Computed values

wurtzite AlN doped with 8.33% Er on the cation sites, stress-free, one Al44Er4N48 SQS, most favourable unconstrained ferroelectric reversal path identified in a cell of 48 f.u. | r2SCAN+rVV10 (remark: 4f levels left out) | volume per cation at the transition state: 22.11 Å^3 | lattice parameter ratio c/a of the transition-state structure: 1.598 | calculated band gap (at the transition state): 3.89 eV
the gas-phase dissociation BCl2(OiPr) → BCl2 + OiPr | B2GP-PLYP-D3(BJ)//ωB97X-D3(BJ) (remark: not checked against measurements) | bond dissociation energy at 0 K: 5.91 eV
α-quartz SiO2 [P3221], N_O-Cu_i pair, lowest-energy configuration for each charge state | r2SCAN (remark: the supercell may bias an open shell's anisotropy; not checked against measurements) | change in formation energy per unit tensile biaxial strain in the (001) plane for charge state +2 with the Fermi level at the valence band maximum: -30 meV/% | lowest slope of formation energy vs. tensile strain among defect orientations, uniaxial stress along [100], charge +2, Fermi level at the valence band maximum: -28 meV/% | max. dE_f/dε over orientations (uniaxial stress ∥ [100], tensile ε > 0, q = +2, EF = E_VBM): 8 meV/%
monolayer WSe2 capped with amorphous HfO2, Hf atom (bonded to 6 O at 1.98 to 2.32 Å; 4.9 Å into the amorphous HfO2 from the interface) in a stack | PBEsol ΔSCF on HSE06+D3(BJ) geometries (remark: atoms' shifts narrowly missed their lab check; one small model of the interface; the frozen core made Hf's shifts 21% too large in test molecules) | Hf 4f binding energy shift relative to the average inside the amorphous HfO2: -0.30 eV | initial-state ΔBE(Hf 4f) vs. mean line in the a-HfO2 interior: -0.31 eV | Hf 4f final-state shift vs. the mean BE inside the a-HfO2 layer: 0.01 eV
the gas-phase reaction Ru(C2H5)Cp(CO)2 + SiCl(OSiH3)3 → RuCpCl(CO)2 + Si(OSiH3)3(CH2CH3), second reactant: a molecular model of a chloride; surface modeled: silica | transition-state theory with Eckart tunneling on ωB97M-V//ωB97X-D3(BJ) (remark: not checked against measurements) | log10(k∞/cm³ molecule⁻¹ s⁻¹) at 100 °C: -41.5 | log10(k∞/cm³ molecule⁻¹ s⁻¹) at 200 °C: -36.5 | log10(k∞/cm³ molecule⁻¹ s⁻¹) at 300 °C: -33.2 | log10(k∞/cm³ molecule⁻¹ s⁻¹) at 400 °C: -30.8
amorphous Ga-Zn mixed oxide with a molar Ga-to-Zn ratio of 5:1, O atom (bonded to 2 Ga and 1 Zn; 3.50 Å from the defect) at an O vacancy (charge +2; the missing O was bonded to 3 Ga; nearest metals Ga at 2.3 Å, Ga at 2.3 Å, Ga at 2.6 Å, Ga at 2.8 Å and Ga at 3.5 Å) | LAK on r2SCAN geometries (remark: such values missed their lab check; a learned potential made the glass) | ¹⁷O quadrupolar coupling constant C_Q: 5.45 MHz
amorphous In-Ga oxide (In:Ga = 1:1), O atom (bonded to 3 In and 1 Ga; 2.78 Å from the defect) at an O vacancy (charge 0; the missing O was bonded to 3 In and 1 Ga; nearest metals Ga at 1.7 Å, In at 2.0 Å, In at 2.5 Å, In at 2.7 Å and In at 3.2 Å) | r2SCAN (remark: such values missed their lab check; a learned potential made the glass; it may ionize in a larger cell) | ¹⁷O quadrupolar coupling constant C_Q: -1.37 MHz | electric-field-gradient (EFG) asymmetry η: 0.84
Ru(0001), with a quarter layer of O in hcp hollows (2×2), C atom (in C9H15Pt; bonded to 2 H and C, and to 2 Ru of the surface) of the adsorbed product of the step Pt(MeCp)Me3 → C9H15Pt* + H* (Pt(MeCp)Me3 dissociates at a C-H bond of the ring's methyl), coverage 0.99 per nm² | r2SCAN ΔSCF on r2SCAN+rVV10 geometries (remark: its lab check passed, but had no case like this; the product may have lower forms) | binding energy of the C 1s photoemission line (zero at the Fermi level, calibrated using one measured line): 283.92 eV
amorphous In-Zn mixed oxide with a molar In-to-Zn ratio of 1:2, O vacancy (charge +1; the missing O was bonded to 3 In and 2 Zn; nearest metals Zn at 1.8 Å, In at 2.2 Å, In at 2.4 Å, Zn at 2.5 Å and In at 2.7 Å) | HSE06 (remark: not checked against measurements; a learned potential made the glass; it may ionize in a larger cell) | relative energy E_rel (zero at the mean of the two neighboring charge states, positive for a never-stable form): 1.08 eV
clean Si0.25Ge0.75(001)-2×1, band of the antisymmetric Si-H stretch of SiH2 bonded to two Si (one mode per cell) at the reacting site after the step Si2H6(g) → Si2H5* + H* (at the two atoms of one dimer (bare Si and bare Si)), cell covering 2.5 square nanometres | r2SCAN+rVV10 (remark: the product may have lower forms) | vibrational frequency in the harmonic approximation: 2190 cm^-1 | fundamental frequency in the Morse oscillator model: 2113 cm^-1 | ω_harm (D in place of H): 1583 cm^-1
In-Ga-Zn oxide (amorphous, 4:1:1 metal atomic ratio), In atom (neighbours O at 2.06, 2.25, 2.26, 2.27 and 2.29 Å; H at 1.83 Å; nearest metal Zn at 3.12 Å; 1.83 Å from the defect) at interstitial H (charge -1; as H on metal; nearest metals In at 1.8 Å, In at 2.0 Å, In at 2.9 Å, In at 3.0 Å and Ga at 3.0 Å) | r2SCAN (remark: not checked against measurements; a learned potential made the glass; usually not the lowest form at this charge; without the cell's charged background, about 0.2 eV higher per unit of positive charge; with the core hole its sign may differ) | initial-state In 1s core-level shift (CLS) from the mean In binding energy in the defect-free film: -0.12 eV | In 1s binding energy shift without final-state effects, relative to the same atom in the absence of the defect: -0.22 eV
reaction SiFI2⁺(g) → SiFI(g) + I⁺(g) | ωB97M-V//ωB97X-D3(BJ) (remark: not checked against measurements) | reaction energy for dissociation at 0 K: 4.00 eV
bare Mo(110) slab, surface Mo atom (bonded to 10 Mo, and to 2 F of the adsorbate; 0.1 Å above the adsorbate-free surface's top heavy atom) beside reacted F2 (split into 2 × F (on Mo)), adsorbed at an areal density of 0.89/nm² | r2SCAN+rVV10 (remark: other products may be lower) | length of the shortest molybdenum–molybdenum bond: 2.63 Å | upper end of the Mo–Mo bond-length range: 3.22 Å | smallest r(Mo–F) to the adsorbed species: 2.12 Å | max. Mo-F bond length (substrate-adsorbate): 2.30 Å
amorphous Ga-Zn mixed oxide with a molar Ga-to-Zn ratio of 1:5, Zn atom (bonded to 4 O at 1.89 to 2.01 Å), defect-free, melt-quenched sample 1 | r2SCAN (remark: such values missed their lab check; a learned potential made the glass) | QCC C_Q for Zn-67: -16.2 MHz | electric-field-gradient (EFG) asymmetry η: 0.67
product complex of the gas-phase protolysis MoF6 + (CH3)2NNH2 → Mo(CH3N(CH3)NH)F5 + HF, spin-zero state | PW6B95-D3(BJ)//ωB97X-D3(BJ) (remark: not checked against measurements) | enthalpy relative to the separated reactants at 298 K: -101.2 kJ mol⁻¹
the gas-phase dissociative ionization e⁻ + RhCl(CO)3 → RhCl(CO)2 + CO⁺ + 2 e⁻ | PBE0-D3(BJ)//ωB97X-D3(BJ) (remark: not checked against measurements) | reaction threshold energy from thermochemistry at 0 K: 15.37 eV
Si(100)-(2×1), with one H on each dimer atom, reaction Si-H* + MoO2Br2 → Si-Br* + MoHO2Br, 1.18 nm² cell | rev-vdW-DF2//r2SCAN+rVV10 (remark: r2SCAN+rVV10 missed its lab check on barriers) | activation energy from the adsorbed state: 0.96 eV | transition-state energy relative to the separated reactants: 0.55 eV
a-InGaZnO (In:Ga:Zn = 1:1:4) with one O atom replaced by F, site: O, original coordination: 4 Zn (1.99, 2.03, 2.04, 2.09 Å) | HISS (remark: a learned potential made the glass; not checked against measurements; one site in one model) | energy of the oxygen vacancy filling reaction with half a molecule of F2 (defect charge 0 unfilled and +1 filled, Fermi level at the conduction band minimum, negative if favoured): -4.85 eV | energy of the oxygen vacancy filling reaction with half a molecule of F2 (defect charge +2 unfilled and +1 filled, Fermi level at the conduction band minimum, negative if favoured): -5.72 eV
structurally rearranged OH-functionalized amorphous InGaZnO4 that has adsorbed 3.4 HCl molecules per square nanometer, simulation cell with a 1.16 nm² cross-section parallel to the surface | RPBE//r2SCAN+rVV10 (remark: a rebuilt layer, which a real surface needn't reach; one patch of a glass that a learned potential made) | modification-induced vacuum level shift, measured against the potential deep inside the slab: 1.25 eV
MoS2 (4 layers, stacked AbA BcB CaC AbA), site letters run upward through the stack, cations lowercase and anions uppercase | HSE06-D3(BJ) on r2SCAN+rVV10 geometries (remark: not checked against measurements) | ΔV (top vacuum − bottom vacuum): -152.8 mV | 2D polarization Pz (+z upward, normal to the layers): -1.353 pC/m
the reaction Al(dmap)I2* → AlI2* + dmap* on Al-terminated θ-CuAl2(001), dmap: 1-dimethylamino-2-propoxide | rev-vdW-DF2 (remark: this method missed its lab check; DFT didn't follow the whole path) | forward activation barrier from the adsorbed reactant: 1.19 eV | apparent activation energy relative to the gas-phase reactant: -0.97 eV
Pd_Mo defect in a free-standing 2H-MoTe2 monolayer | HSE06 (remark: such sites, shapes and spins missed their lab check) | separation between the Pd atom and its closest neighbour, Te, for q = -2: 2.58 Å | Bader charge of the Pd atom in charge state -2: -0.28 e
isolated Zn⁰–Cs⁰ atom pair, lowest electronic state found, relative to the separated-atom limit | scalar-relativistic r2SCAN (remark: not checked against measurements) | two-body interaction energy at 0.3 Å separation: 9809.6 eV | two-body interaction energy at 0.35 Å separation: 6614.2 eV | two-body interaction energy at 0.4 Å separation: 4644.6 eV | two-body interaction energy at 0.45 Å separation: 3267.1 eV | two-body interaction energy at 0.5 Å separation: 2345.7 eV | two-body interaction energy at 0.6 Å separation: 1305.2 eV
monoclinic ZrO2 [P21/c], Cl on O's site next to Mg on Zr's site, charge +3, at a 3-fold site of O, C1 symmetry, atom: the defect's Cl, with 2 O, 1 Mg and 3 Zr as neighbours | r2SCAN | highest single-atom vibrational wavenumber with all other atoms frozen: 468 cm^-1 | second-highest vibrational wavenumber from the single-atom partial Hessian (all other atoms frozen): 420 cm^-1 | ν̃_E (softest axis, all other atoms fixed): 314 cm^-1
gaseous ZnMe(SiMe3) | PBE0-D3(BJ) | permanent dipole moment: 0.38 D | E_HOMO: -6.31 eV | calculated E_gap (HOMO-LUMO): 5.72 eV | zero-point correction: 383.7 kJ mol⁻¹ | standard-state entropy at 298 K: 436 J/(mol K) | harmonic wavenumber of the most intense infrared absorption: 865 cm^-1
diffusion of the Si self-interstitial along the (131) twin boundary in C54 TiSi2, axis convention a < b < c (shortest to longest) | r2SCAN (remark: not checked against measurements) | segregation energy referenced to the identical defect in bulk TiSi2 (negative values favor segregation): -0.17 eV
conversion of adsorbed WOCl4 and adsorbed silicon into adsorbed WOCl3 and adsorbed SiCl on W(110) | rev-vdW-DF2 (remark: this method puts whole depositions too far uphill) | ΔrE for separately adsorbed species: -0.52 eV
gaseous RuF4⁺, doublet, cation of: ruthenium tetrafluoride | ωB97X-D3(BJ) (remark: a ground state's spin is unsure) | charge on the Ru atom from Hirshfeld population analysis (HPA): 1.24 e | net charge on each F atom from Hirshfeld population analysis: -0.06 e | Ru Hirshfeld spin population: 0.67 | Hirshfeld Nα − Nβ for each F atom: 0.08
clean (0001) surface of the α polymorph of Al2O3, reaction CCTBA → CO* + C11H10Co2O5* (dissociative adsorption), cell cross-section 1.37 nm² parallel to the surface | RPBE//r2SCAN+rVV10 (remark: r2SCAN+rVV10 missed its lab check on barriers; a lower path may exist; a more strongly bound state lies off this path) | activation barrier relative to the adsorbed state: 2.21 eV | Ea,overall (largest energy increase from any state to a later one): 2.52 eV
a-InGaZnO (In:Ga:Zn = 2:3:1) with one O atom replaced by F, average over sites, Fermi energy at the conduction band bottom, with respect to ½F2 and ½O2 | HISS (remark: a learned potential made the glass; not checked against measurements; some of its traps are shallow in r2SCAN, and may ionise in a larger cell) | E_form, charge state -1: 0.50 eV
TiN(001)/amorphous HfO2/TiN(001), added O atom (bonded to 5 Ti at 2.05 to 2.26 Å; in the electrode's outer plane) at O on N's site (in the electrode's outer plane) in a stack | r2SCAN ΔSCF (remark: atoms' shifts narrowly missed their lab check; one small model of the interface; the stack has a lower, rebuilt form; the shift's zero is unsure by a few tenths of an eV) | O 1s core-level shift relative to the mean binding energy 3 to 5.5 Å from the metal in defect-free amorphous HfO2: -0.69 eV
bare a-HfO2, reaction HfCl4 → HfCl3* + Cl*, surface cell area 1.19 nm², p = 10 Pa | transition-state theory on optB88-vdW//r2SCAN+rVV10 (remark: r2SCAN+rVV10 missed its lab check on sticking probabilities; an unconfirmed saddle; one patch of a glass that a learned potential made; other bonds change too; the adsorbed molecule has a nearly broken bond; with estimated vibrations) | Arrhenius activation energy for reaction from the adsorbed state (250 °C): 0.06 eV | common logarithm of the forward reaction rate coefficient (per second, from the adsorbed state) at 250 °C: 12.6 | base-10 logarithm of the per-site forward rate in s⁻¹ at 250 °C, assuming no reverse reaction: 4.1